Calculated properties

formula	symmetry	theory	remark	formation energy from the elements [eV atom⁻¹]
MgCd3SeTe3	P3m1, #156	r²SCAN	-	-0.72
TaReSi	P-62m	GGA-PBEsol	-	-0.51
Ge4Sn5SiC6	Cm	GGA-PBEsol	-	0.60
Mg3ZnGe2O8	R-3m, #166	GGA-PBEsol	-	-2.24
Ti4Ga2Sn3Ge3	Cm	OFR2	doubtful: it includes the strain energy of another functional's geometry	-0.30
LaIr2SiGe	I212121, #24	GGA-PBEsol	-	-0.93
Rb2LiLuCl6	Fm-3m, #225	optB88-vdW	doubtful: it includes the strain energy of another functional's geometry	-2.51
ZrPdAg	P63/mmc	r2SCAN+D3(BJ)+SOC	doubtful: it includes the strain energy of another functional's geometry	-0.42
Ca2Cu8Sb3As	Amm2	GGA-PBEsol	-	-0.27
BaSrPtZn	R3m, #160	SevenNet-0 (machine-learned potential)	-	-0.68
Ag10Zn2AsP	I4/mmm, #139	r²SCAN	-	0.09
Ag2CuSnSe4	I-4	MACE-MPA-0 (machine-learned potential)	-	-0.24
CdHg3Zn2S6	P3m1, #156	HSE	doubtful: it includes the strain energy of another functional's geometry	-0.52
Ca4PtAu	C2/c	vdW-DF3-opt2	doubtful: it includes the strain energy of another functional's geometry	-0.70
Ag8Al	I4/mmm, #139	r2SCAN+SOC	-	-0.02
Mg2Cd2ZnTe5	I-4m2	r²SCAN	-	-0.75